Computed values

Experimentally, Sc2O3 (Ia-3) has a band gap of 6.0 eV (approximate). Within r2SCAN+D3(BJ)-ATM, Gd2S3-type Sc2O3 (Pnma) is found to have a calculated band gap of 2.9 eV.